Zn2In2O5 (space group #160) by MACE-MPA-0 (machine-learned potential) (remark: without LO-TO splitting) → highest-frequency Γ mode without LO–TO splitting 640 cm^-1
TaCoNiAl (space group #216) by EAM (force field) (remark: without LO-TO splitting) → highest-frequency Γ mode without LO–TO splitting 275 cm^-1
La3NPSb (space group #11) by GGA-PBEsol (remark: without LO-TO splitting) → highest-frequency Γ mode without LO–TO splitting 514 cm^-1
AgIn4 (space group I4/mmm) by MACE-MPA-0 (machine-learned potential) (remark: without LO-TO splitting) → highest-frequency Γ mode without LO–TO splitting 101 cm^-1
Pt7Ni4 (space group #2) by MEAM (force field) (remark: without LO-TO splitting) → highest-frequency Γ mode without LO–TO splitting 205 cm^-1
GaAlSeS (space group #156) by PET-OMAD-S+D3(BJ) (machine-learned potential) (remark: without LO-TO splitting) → highest-frequency Γ mode without LO–TO splitting 433 cm^-1
MgZn5Se4Te2 (space group P31m) by GGA-PBEsol (remark: without LO-TO splitting) → highest-frequency Γ mode without LO–TO splitting 263 cm^-1
NaLiZnSe2 (space group #12) by GGA-PBEsol (remark: without LO-TO splitting) → highest-frequency Γ mode without LO–TO splitting 386 cm^-1
Ba8Pt3Pd2 (space group #12) by PET-OMAD-S (machine-learned potential) (remark: without LO-TO splitting) → highest-frequency Γ mode without LO–TO splitting 142 cm^-1
Li2TlAsI6 (space group #148) by PET-MAD-S 1.6 (machine-learned potential) (remark: without LO-TO splitting) → highest-frequency Γ mode without LO–TO splitting 238 cm^-1
Nb5WMn4 (space group #123) by SevenNet-0 (machine-learned potential) (remark: without LO-TO splitting) → highest-frequency Γ mode without LO–TO splitting 253 cm^-1
Ti2Co3Al2 (space group R3m) by EAM (force field) (remark: doubtful: it relaxed to a cell whose proportions differ from the given one's by over 8%; without LO-TO splitting) → highest-frequency Γ mode without LO–TO splitting 306 cm^-1
SrAgTaS4 (space group #11) by SevenNet-0 (machine-learned potential) (remark: doubtful: it relaxed to a cell whose proportions differ from the given one's by over 8%; without LO-TO splitting) → highest-frequency Γ mode without LO–TO splitting 434 cm^-1
Pb5SnTe6 (space group #12) by PET-OMat-S (machine-learned potential) (remark: without LO-TO splitting) → highest-frequency Γ mode without LO–TO splitting 101 cm^-1
TiRuFeGe (space group #216) by PET-OMat-S (machine-learned potential) (remark: without LO-TO splitting) → highest-frequency Γ mode without LO–TO splitting 261 cm^-1
Y2O2BrI (space group #99) by MACE-MPA-0+D3(BJ) (machine-learned potential) (remark: doubtful: it relaxed to a cell whose proportions differ from the given one's by over 8%; without LO-TO splitting) → highest-frequency Γ mode without LO–TO splitting 506 cm^-1